crystal; symmetry; case; theory; result
monoclinic HfWMo₂N₄; P2/m, No. 10; +1.5% biaxial strain in the (100) plane; r2SCAN meta-GGA; "density of states N(E) averaged over approximately EF ± 0.2 eV 0.434 states/eV per atom; energy relative to the unstrained structure 10.46 meV/atom; mean in-plane stress (negative in compression) 10.71 GPa"
tetragonal GeCuPF; P4/mmm, No. 123; -; PBE+D3(BJ); volume 15 Å3/atom